First-principles data

Within r2SCAN, ZrTiAg₈ (space group C2/m) is found to have a formation energy of 0.0 eV per atom.
Within rev-vdW-DF2, W₂MoSeS₃Te₂ (space group Cm) is found to have a hole mass (harmonic mean over directions) of 0.939 m_e and an energy of mixing from W2MoS4Te2 and W2MoSe4Te2 in the Cm structure of -6.390 meV/atom.
Within HSE06, the (100) surface of HfRhNiZn (space group I4̄m2) (film thickness 6.0 Å) is found to have a theoretical band gap of 0.0 eV.
Within LDA+U, cubic perovskite rubidium nickel trifluoride is found to have a theoretical widest gap near the Fermi level of 4.144 eV and a theoretical gap between filled and empty levels of 4.144 eV.